Calculated properties

[GGA-PBEsol] zinc-blende ZnS(110), with one H2S for each top Zn, a third of them split into SH and H, band of the umbrella of CH3 bonded to Si (3 modes per cell) at the reacting site after the step S-H* + SiMe3(NMe2) → S-SiMe3* + HNMe2, 1.2 nm² cell (remark: not checked against measurements; the product may have lower forms; rough, from few k-points): IR band intensity per simulation cell (sum over both field directions parallel to the surface) = 46 km/mol
[r²SCAN+rVV10] dicobalt hexacarbonyl tert-butylacetylene adsorbed on fluorinated bixbyite Y2O3(111), with 3.1 bridging F per nm², coverage 0.52 per nm², intact (remark: a bond of the surface opens): energy cost of deforming the surface to its adsorbed geometry = 5.53 eV, deformation energy of the adsorbate = 2.79 eV, interaction energy between the distorted adsorbate and distorted surface = -9.95 eV, nonlocal dispersion contribution to the adsorption energy = -0.75 eV
[r²SCAN] cubic ScAl (Pm3̄m, no. 221), Be at the Al position (Be_Al): Be Bader charge = -0.89 e, local magnetic moment on Be = 0 Bohr magnetons, relaxation volume = -6.2 Å³, closest Be-Sc contact = 2.84 Å, closest Be-Al contact = 3.38 Å
[rev-vdW-DF2] (110) face of bare tungsten, ordered monolayer of the carboxylic acid C12H25NO2 (R-COOH → RCOO* + ½ H2, R = 11-aminoundecyl), 4.72 molecules per nm², 1 per cell (remark: a carboxylate has bent over, and binds through its carbon too): number of gauche torsions along the tails, Ng = 0 per cell, average number of bonds between adsorbate and surface, Nb = 6 per molecule, average O–W bond length (molecule–surface) = 2.18 Å, average C–W bond length (molecule–surface) = 2.47 Å
[r²SCAN] amorphous In-Ga-Zn oxide (In:Ga:Zn = 1:1:2), In atom (bonded to 6 O; to 5 O without the defect; 3.94 Å from the defect) at an O vacancy (charge +2; the missing O was bonded to 4 Zn; nearest metals Zn at 1.9 Å, Zn at 2.2 Å, Zn at 2.4 Å, Zn at 2.7 Å and Zn at 2.9 Å) (remark: not checked against measurements; a learned potential made the glass; without the cell's charged background, about 0.2 eV higher per unit of positive charge; with the core hole its sign may differ): initial-state In 1s binding energy relative to the average for indium in the defect-free film = 0.00 eV, initial-state In 1s core-level shift (CLS) from the same atom's binding energy in the pristine structure = -0.30 eV
[r²SCAN] amorphous In-Zn oxide (In:Zn = 1:2), O atom (bonded to 2 In and 1 Zn; 3.02 Å from the defect) at an O vacancy (charge +2; the missing O was bonded to 2 In and 2 Zn; nearest metals Zn at 2.2 Å, In at 2.5 Å, In at 2.6 Å, Zn at 2.7 Å and Zn at 3.1 Å) (remark: such values missed their lab check; a learned potential made the glass): ¹⁷O QCC (C_Q) = 4.38 MHz, asymmetry parameter of the nuclear quadrupole interaction = 0.46
[rev-vdW-DF2] hydroxylated α-Al2O3(0001), with 15.3 bridging OH per nm², band of the Mo-O stretch of OH bonded to Mo (one mode per cell) at the reacting site after the step O-MoCl4* + H2O → O-MoCl3(OH)* + HCl (earlier: MoCl5 binds at O-H and loses Cl as HCl), 1.4 nm² cell (remark: the product may have lower forms): average interatomic distance in the bonds that stretch = 1.935 Å
[binary-encounter-Bethe (BEB) theory on Hartree-Fock orbitals with an ωB97M-V threshold] gaseous PbBr2, name: lead dibromide (remark: this method missed its lab check; too low, as an outer core shell is left out): maximum of the total ionization cross section σ_ion(E) for electron collisions = 12.5 Å²
[transition-state theory with Eckart tunneling on PBE0-D3(BJ)//ωB97X-D3(BJ)] Al(N(CH₃)₂)3 + CH₃ → Al(CH₃NCH₂)(N(CH₃)₂)2 + CH₄ (gas-phase abstraction): log10 of the high-pressure-limit rate constant (cm³ molecule⁻¹ s⁻¹) at 100 °C = -14.9, log10 of the high-pressure-limit rate constant (cm³ molecule⁻¹ s⁻¹) at 200 °C = -14.5, log10 of the high-pressure-limit rate constant (cm³ molecule⁻¹ s⁻¹) at 300 °C = -14.1, log10 of the high-pressure-limit rate constant (cm³ molecule⁻¹ s⁻¹) at 400 °C = -13.9
[CCSD(T)//ωB97X-D3(BJ)] TaCl₄ + Br⁺ + 2e⁻ channel in the electron ionization of gas-phase TaCl₄Br (remark: not checked against measurements): thermodynamic energy threshold E_thr at 0 K = 14.59 eV
[HSE06-D3(BJ)//r²SCAN+rVV10 with a ωB97M-V cluster correction] Si₀.₅Ge₀.₅(100)(2×1) with one Cl per dimer atom, etch step (*Ge)(*Si)GeCl2 + Cl(g) → (*Ge)GeCl3 + *Si• (Cl• breaking the Ge-Si back bond, from the Ge side; once the site has reacted with 1 Cl2), at a site where one Ge atom starts bonded to Cl at 2.18, Cl at 2.27, Si at 2.44, Ge at 2.53 Å, 1.22 nm² cell (remark: not checked against measurements; includes the strain of a crowded layer; one random arrangement of the alloy; the path was followed in a higher electronic state; without the halogen atom's spin-orbit coupling): energy of reaction, separated reactants to product = -2.14 eV
[optB88-vdW//rev-vdW-DF2] RuCp2 adsorbed on Al/Ru-terminated RuAl(110) (remark: the same calculation in rev-vdW-DF2 missed its lab check on binding energies): harmonic ΔG_ads at 200 °C, 10 Pa = 0.34 eV, harmonic ΔG_ads at 300 °C, 10 Pa = 0.59 eV, harmonic ΔG_ads at 400 °C, 10 Pa = 0.84 eV
[HSE] cubic Ga₇AlAs₈ (F4̄3m, no. 216), Ba at the Ga position (Ba_Ga), an ordered alloy, on the 24g site with 4 As neighbours at a mean 2.46 Å, with the pure elements as reservoirs (remark: not checked against measurements): defect formation energy at mid-gap = 1.69 eV, energetically most favorable charge state, Fermi level halfway between VBM and CBM = -1 e, formation energy E_f of the defect with charge 0 for a Fermi level at the top of the valence band = 1.76 eV, formation energy E_f of the defect with charge -1 for a Fermi level at the top of the valence band = 2.44 eV
[HSE] wurtzite AlN (P63mc), Zr on Al's site next to a vacancy of N, charge 0, spin 1, about Cs symmetry, nucleus: Zr with 4 N at 2.10 to 2.86 Å, part of the defect and with the most spin: Voronoi spin population of the atom = 0.791 electrons, Ns↑ − Ns↓ in the atom's PAW sphere = 0.047 electrons, p-orbital spin population in the atom's PAW sphere = 0.024 electrons, d-projected spin magnetization within the atom's PAW sphere = 0.410 electrons, f-orbital spin population in the atom's PAW sphere = 0.002 electrons
[r²SCAN+rVV10] clean (111) surface of platinum, surface Pt atom (bonded to 9 Pt, and to F of the adsorbate; level with the adsorbate-free surface's top heavy atom; one of 2 alike) beside reacted ClF3 (split into ClF (on Pt) and 2 × F (on Pt)), coverage 0.94 per nm² (remark: other products may be lower): shortest Pt–Pt bond = 2.73 Å, longest Pt-Pt bond distance = 2.87 Å, d(Pt–F_ads) = 2.03 Å
[ωB97M-V//ωB97X-D3(BJ)] reactant complex of the gas-phase ligand exchange Sn(N(CH3)2)4 + Zn(C2H5)2 → Sn(N(CH3)2)3(C2H5) + Zn(N(CH3)2)(C2H5), singlet (remark: not checked against measurements): enthalpy minus the summed enthalpies of the isolated reactants, all at 298 K = -54.9 kJ/mol
[HISS + transition-state theory with a kT/h prefactor] an O vacancy near the interface of HfO2/SiO2 on Si0.75Ge0.25(001) strained to Si, 1.2 Å into the amorphous SiO2 from interface 1, the upper (001) face of Si0.75Ge0.25 against SiO2, total charge 0, reaction: Si-Si + HF → Si-F + H-Si (remark: one path at one site in one model; may include a change elsewhere in the stack; not checked against measurements): log10(kf/s⁻¹) with zero-point energy correction at 125 °C = 2.5, log10(kf/s⁻¹) with zero-point energy correction at 400 °C = 7.0, log10 of the backward rate constant in s⁻¹, including ZPE correction, at 125 °C = -34.9, log10 of the backward rate constant in s⁻¹, including ZPE correction, at 400 °C = -15.1
[RPBE//rev-vdW-DF2] reaction Rh(CH2CHCH2)(CO)2* → Rh(CH2CHCH2)(CO)* + CO* on Si-terminated MnP-type RhSi(011) (axes b < a < c) precovered with 20.2 Rh per nm², 1.58 nm² cell (remark: the surface itself rearranges; the top lies below the separated reactants or products): transition-state energy relative to the gas-phase reactant = -2.63 eV
[harmonic transition-state theory on r²SCAN+rVV10//rev-vdW-DF2] AlH(CH₃)₂* → AlH(CH₃)* + CH₃* step on a mixed Al/Ni-terminated NiAl(110) slab carrying 2.4 co-adsorbed acac per nm², 1.64 nm² cell, acac: acetylacetonate (remark: the same calculation in rev-vdW-DF2 missed its lab check on clean surfaces' barriers): log10 of the reverse reaction rate per site in s⁻¹ at unit coverages and 300 °C = 5.4, decadic logarithm of the reactive sticking coefficient at 300 °C in the absence of blocking by the layer = 0.0
[GGA-PBEsol] SiO₂ (amorphous, surface OH: 4.1 nm⁻²), band of the bend of OH bonded to Si (mixed with the Si-O stretch of OH bonded to Si; motion of the slab's own bonds; the lower in wavenumber of 2 such; one mode per cell) at the reacting site after the step O-H* + Si(nPr)(OMe)3 → O-Si(OMe)3* + C3H8, 1.5 nm² cell (remark: not checked against measurements; one small patch, and a learned potential made the glass; the product may have lower forms): absolute IR intensity A per cell (E-field perpendicular to the surface) = 15 km/mol
[r²SCAN+rVV10//rev-vdW-DF2] conversion of adsorbed N₂H₄ to adsorbed NH₂NH plus adsorbed hydrogen on Ru(0001) covered beforehand by 2.0 TMM per nm², 1.02 nm² cell, tmm: trimethylenemethane (remark: not checked against measurements): reaction energy E_rxn, non-interacting separate adsorbates = -1.01 eV
[optB88-vdW//rev-vdW-DF2] SiH₃SiH₂SiH₂ adsorbed on a silicon-terminated NbSi₂(101̄2) slab precovered with 5.2 iodine atoms per nm², 1.53 nm² cell (remark: the same calculation in rev-vdW-DF2 missed its lab check on clean surfaces; the layer rearranges into a higher form than its reference, and a lower one may exist): formation energy referenced to gas-phase SiH₄ and H₂ = -0.81 eV
[HSE06 on r²SCAN geometries] amorphous indium gallium zinc oxide with an atomic ratio of In:Ga:Zn = 2:1:2, O atom (bonded to 4 In; 3.40 Å from the defect) at an O vacancy holding two H (charge 0; as two H on metals; the missing O was bonded to 1 In, 1 Ga and 1 Zn; nearest metals Ga at 1.7 Å, Zn at 2.1 Å, In at 2.2 Å, Zn at 3.4 Å and Ga at 3.5 Å) (remark: such values missed their lab check; a learned potential made the glass): ¹⁷O QCC (C_Q) = -2.67 MHz
[HSE] 4H-SiC (P63mc), B on Si's site next to interstitial F, 4H polytype, charge -1, spin 1/2, on the quasi-cubic site of Si, about C1 symmetry, nucleus: F with 1 B at 1.39 Å, part of the defect, 1.9 Å from the atom with the most spin (remark: this charge is never the stable one; in a test radical the isotropic part was over 25% off the all-electron value): a_iso(¹⁹F) = 1236 MHz, anisotropic hf coupling A_aniso of ¹⁹F (A∥ = A_iso + 2A_aniso) = 123 MHz
[rev-vdW-DF2] NH₂NH* on C₆H₆-precovered Mo(321), 1.2 C₆H₆ nm⁻², 1.67 nm² cell (remark: this method missed its lab check on clean surfaces): formation energy referenced to gas-phase NH₃ and H₂ = -0.22 eV
[PBEsol on HSE06 geometries] HfO2 (Pca21), La on Hf's site, charge 0, spin 1/2, about C1 symmetry, nucleus: Hf with 7 O at 2.04 to 2.25 Å, 3.13 Å from the atom with the most spin (remark: a lower, rearranged state exists; the electron may be partly the host's own; the isotropic part lacks core polarization): ¹⁷⁷Hf isotropic hyperfine parameter a_iso = -6.33 MHz, ¹⁷⁷Hf anisotropic hyperfine parameter b (A∥ = a + 2b) = -0.25 MHz
[r²SCAN] tetragonal Nb₄N₃ (I4/mmm, no. 139), interstitial vanadium diffusion (remark: not checked against measurements): 3D migration barrier = 2.54 eV, transition-state solution energy of V, highest saddle, vs. elemental bulk V = 7.72 eV
[r²SCAN on HSE06 geometries] wurtzite ZnO (P63mc), Cu on Zn's site next to In on Zn's site, charge +1, spin 1/2, about C1 symmetry, nucleus: Zn with 4 O at 1.94 to 2.00 Å, 3.34 Å from the atom with the most spin (remark: the isotropic part lacks core polarization): a_iso(⁶⁷Zn) = -2.87 MHz, ⁶⁷Zn anisotropic hyperfine constant b (A∥ = a + 2b) = 0.27 MHz
[HSE] SiO2 on Si(001) (model 2), Si dangling bond (backed by three Si, a centre of the Pb family) with added H near the interface, 1.1 Å into the Si from interface 1 (remark: one site in one model; a lower structure may be missing; this method missed its lab check): binding energy Eb referenced to an isolated H atom, positive for a bound state, with the defect charge unchanged at 0 = 3.34 eV, BE relative to gas-phase atomic H (EF − EV = 0 in Si, positive = favorable binding) = 3.34 eV, E_bind (isolated H atom reference, EF = EV + Eg/2 of Si, > 0 if bound) = 3.34 eV, binding energy Eb with respect to a free H atom (EF at the Si CBM, Eb > 0 if bound) = 3.21 eV
[ωB97M-V/SMD//B3LYP-D4] the intermediate in the aqueous cleavage of the Si-O bond of Si(OH)3-OC2H5 (a cluster model of deposited SiO2) by OH⁻, 3 further explicit waters, etchant at 1 mol/L, associative path; at this point: adduct: bond order (Wiberg) of the Si–O linkage to the departing fragment = 0.53, IAO charge on the central Si atom = 1.85 e, partial charge on the leaving oxygen from intrinsic atomic orbital analysis = -0.75 e
[ωB97M-V//ωB97X-D3(BJ)] the gas-phase dissociation CoCp(C2Me2)(CO)⁻ (rearranged) → Co(C2Me2)(CO)⁻ + Cp, C2Me2: 2-butyne (remark: not checked against measurements; the double hybrid and the other functionals disagree; a ground state's spin is unsure): dissociation energy (T = 0 K) = 3.27 eV
[LAK on r²SCAN geometries] amorphous indium gallium zinc oxide with an atomic ratio of In:Ga:Zn = 1:2:1, Zn atom (bonded to 5 O; 3.23 Å from the defect) at an O vacancy (charge 0; the missing O was bonded to 1 In, 1 Ga and 1 Zn; nearest metals Ga at 1.6 Å, Zn at 1.8 Å, In at 2.5 Å, Zn at 3.2 Å and Ga at 3.3 Å) (remark: such values missed their lab check; a learned potential made the glass): ⁶⁷Zn C_Q = 22.1 MHz